{"compound": "SnGeO4", "space_group": "Cmmm", "method": "r2SCAN", "volume [Å³/atom]": 11}
{"compound": "ε-Cu3Sn", "space_group": "Pmmn", "system": "biaxially strained by +1.6% in the (001) plane, cell otherwise fixed", "method": "r2SCAN+SOC", "density of states within about 0.2 eV of the Fermi level [states/eV per atom]": 0.261, "energy relative to the unstrained cell [meV/atom]": 6.059, "mean in-plane stress, positive in tension [GPa]": 4.166}